DFT results

According to RPBE//r2SCAN+rVV10, the reaction O-ZrCl3* + H2O → O-ZrCl2(OH)* + HCl (co-reactant's ligand exchange; following O-H* + ZrCl4 → O-ZrCl3* + HCl; the grafted Zr is bonded to two O and one OH of the surface) on monoclinic HfO$_{2}$($\bar{1}$11) hydroxylated to 2.3 terminal OH/nm² and 2.3 bridging OH/nm² (A$_{cell}$ = 1.31 nm²) (remark: not checked against measurements) has an adsorption energy prior to reaction (negative values indicate binding) of -0.75 eV, a ΔE$_{rxn}$ (separated reactants → separated products) of 0.34 eV, a ΔE$_{rxn}$ (separated reactants → separated products, best site found) of -0.03 eV, an energy change on going from infinitely separated reactants to surface-bound products, before any desorb of 0.38 eV and a ΔE$_{des}$ (gaseous product) of -0.04 eV.